Compound, Symmetry, System, Method, Average volume per atom [Å3/atom]
tetragonal Sc2Zr2CoNiZn2, "I4mm, #107", under 4 GPa, PET-OMat-S (machine-learned potential), 16.7
Ag2CdSiS4, I-42m, -, DFT-HSE06, 22.5
rhombohedral ordered GaP0.5Sb0.5, "R3m, #160", -, MS0, 24.4
monoclinic Li2ThPbSe4, "P2/m, #10", -, DFT-r2SCAN, 25.6